First-principles data

r²SCAN gives the (100) surface of PbZr3O7 (P21/m) (ending in O over ZrO) a surface energy per unit area of 1.22 J m-2.
r2SCAN with HSE06 band edges gives Li on Ca's site in Ca2HfZrO6 (P21/c) an unpaired-spin count for q = +2 of 1, an unpaired-spin count for q = +1 of 0.00, an unpaired-spin count for q = 0 of 1 and an unpaired-spin count for q = -1 of 0.00.
r²SCAN predicts that the (101) surface of LuTiSi (P4/nmm) (ending in Lu over Lu and, on the other side, ending in Ti over 2 Si) has a mean surface energy γ of 1.94 J m-2 and an azimuthally averaged mean surface stress (tensile > 0) of 0.6 N/m.
HSE gives the Mg(Si)–H(i) complex in α-quartz SiO2 (remark: Mg_Si–H_i(-3) is lower with its parts further apart; the host may rearrange around Mg_Si–H_i(-3); Mg_Si–H_i(-3) may not be converged) an association energy for Mg(Si)′′ + H(i)′ -> (Mg(Si)-H(i))′′′ (energy cost of separating the pair) of -1.38 eV.
r²SCAN predicts that the (001) surface of BaNiCuAs2 (I-4m2) (ending in half a plane of Ba over As) has a surface energy per unit area of 0.72 J m-2.
HSE gives S(F) in PNF2 (Cmc21) a (0/+) charge transition level above the VBM of 2.17 eV, a donor ionization energy (0/+) of 5.49 eV, an acceptor ionization energy (-/0) of 3.26 eV and a (-/0) charge transition level below the CBM of 4.40 eV.
r2SCAN with HSE06 band edges gives Mg(Al) in α-CaAlF5 (C2/c) (remark: further charges may be stable) a free-to-bound emission linewidth at room temperature (electron capture in charge state 0) of 0.96 eV.
r²SCAN gives Li3Sr3Ni4N4 (Immm) a distance between the nearest nickel and nitrogen atoms of 1.75 Å, a distance between the nearest lithium and nitrogen atoms of 2.00 Å and a distance between the nearest strontium and nitrogen atoms of 2.63 Å.